Computed values

compound & symmetry & system & method & average surface stress (f$_{xx}$ + f$_{yy}$)/2 (positive in tension) [N/m] \\
\hline
antiperovskite Co$_{3}$ZnC (110) & - & terminated by a half-occupied layer of Co, with CoZnC beneath & r2SCAN & 0.5 \\
BaSnSb$_{2}$ (101) & I4/mcm & Sb-terminated, with BaSn beneath & r2SCAN+rVV10 & 0.4 \\
Ta$_{2}$O$_{5}$ (001) & C2 & O-terminated, with Ta beneath & r2SCAN & 2.0 \\
Zr8Co2N & C2/m & (201) surface, ending in 2 Zr over Zr & r2SCAN & 1.1 \\
SrGa2Se4 & Cccm & (011) surface, ending in 2 Se over Ga & r2SCAN+rVV10 & 0.7 \\
Zr5AlPb3 & P63/mcm & (10-10) surface, ending in Pb over Zr & r2SCAN & 2.4 \\
Ti$_{2}$MoC$_{3}$ (100) & Pnma & terminated by MoC (out of Ti$_{2}$MoC$_{3}$), with Ti$_{2}$C$_{2}$ (out of Ti$_{2}$MoC$_{3}$), Ti$_{2}$MoC$_{3}$ and Ti$_{2}$MoC$_{3}$ beneath & r2SCAN & 2.0 \\
TeSe$_{2}$ (10$\bar{1}$10) & R$\bar{3}$m & Se-terminated, with Se, Te and Se beneath & r2SCAN+rVV10 & 0.1 \\
tetragonal PtO (101) & - & O-terminated, with 2 Pt beneath & r2SCAN & 2.7 \\
CrB4 & Pnnm & (100) surface, ending in half a plane of Cr over B & r2SCAN & 1.2 \\
NaIO2F2 & Cmcm & (111) surface, ending in half a plane of NaF2 over O & r2SCAN & 0.0 \\
CaCu & P21/m & (101) surface, ending in Cu over 4 Ca & r2SCAN & 0.6 \\